amorphous SiO2 with 4.1 OH per nm², reaction O-H* + SiHCl3 → O-SiHCl2* + HCl (first ligand exchange), 1.45 nm² cell; r2SCAN+rVV10 (remark: one patch of a glass that a learned potential made); lower-bound estimate of the transition structure's imaginary frequency: 75 cm⁻¹
CH3-passivated Si(111) with one CH3 per outermost Si atom, etch step (*Si)3Si(CH3) + H2O(g) + H2O(g) → (*Si)3Si(OH) + CH4(g) + H2O(g) (H2O replacing CH3, with a second H2O as the proton's relay), simulation cell of 1.15 nm²; r2SCAN+rVV10; TS imag. freq. (lower limit): 1212 cm⁻¹